Simulation summary

Q: What does DFT-r2SCAN give for Ti3ZnB4 [Pmmm]?
A: The G is 184 GPa and the E-modulus is 423 GPa.

Q: What does DFT-r2SCAN give for KAsSe2 [Cc]?
A: The G is 8 GPa and the E-modulus is 19 GPa.

Q: What does DFT-r2SCAN give for Mg2Zr3O8 [C2/m]?
A: The G is 40 GPa and the E-modulus is 108 GPa.

Q: What does DFT-r2SCAN give for Mn5Ga3 [Cmmm]?
A: The G is 55 GPa and the E-modulus is 133 GPa.

Task: estimate the DFT-r2SCAN result for Nd3Cu2Ga3 [Cmcm].
Answer: G 33 GPa and E-modulus 85 GPa

Q: What does DFT-r2SCAN give for NaMgN [P4/nmm]?
A: The G is 31 GPa and the E-modulus is 82 GPa.

Task: estimate the DFT-r2SCAN result for Gd2GeB2O8 [Pbcn].
Answer: G 77 GPa and E-modulus 197 GPa

Q: What does DFT-r2SCAN give for aluminate sodalite Sr4Al6O12S?
A: The G is 33 GPa and the E-modulus is 87 GPa.

Q: What does DFT (LDA) give for Zr6O2N [Pnnm]?
A: The G is 104 GPa and the E-modulus is 262 GPa.

Q: What does DFT-r2SCAN give for CaAgAsO4 [Pnma]?
A: The G is 25 GPa and the E-modulus is 69 GPa.

Task: estimate the DFT-r2SCAN result for Cd2SiTe4 [I-4].
Answer: G 16 GPa and E-modulus 40 GPa

Task: estimate the DFT-r2SCAN result for BaAl3Si [I4mm].
Answer: G 38 GPa and E-modulus 95 GPa

Q: What does DFT-PBEsol give for Ca3IrZn2 [Pnma]?
A: The G is 20 GPa and the E-modulus is 51 GPa.

Task: estimate the DFT-r2SCAN result for CaMgO2 [Pnma].
Answer: G 77 GPa and E-modulus 193 GPa

Q: What does DFT-r2SCAN give for PaZnGe2 [P4/mmm]?
A: The G is 60 GPa and the E-modulus is 153 GPa.

Task: estimate the DFT-r2SCAN result for Au3Bi5Sb [P31m].
Answer: G 12 GPa and E-modulus 33 GPa

Q: What does DFT-r2SCAN give for Li3DyPd8Sn4 [P4/mmm]?
A: The G is 34 GPa and the E-modulus is 93 GPa.

Task: estimate the DFT-r2SCAN result for CuCd2InS4 [I-42m].
Answer: G 21 GPa and E-modulus 58 GPa

Task: estimate the r2SCAN+rVV10 result for InZr2Te4 [P2/m].
Answer: G 19 GPa and E-modulus 46 GPa

Q: What does DFT-r2SCAN give for LaNi4Pt [F-43m]?
A: The G is 40 GPa and the E-modulus is 111 GPa.

Task: estimate the DFT-r2SCAN result for Zr2Ni3P3 [Pnma].
Answer: G 97 GPa and E-modulus 248 GPa

Task: estimate the DFT-r2SCAN result for AgCu2PSe4 [I-42m].
Answer: G 20 GPa and E-modulus 54 GPa

Q: What does DFT-r2SCAN give for BiTiNbO6 [P1]?
A: The G is 60 GPa and the E-modulus is 154 GPa.

Task: estimate the DFT-r2SCAN result for FeNiP [Pnma].
Answer: G 78 GPa and E-modulus 202 GPa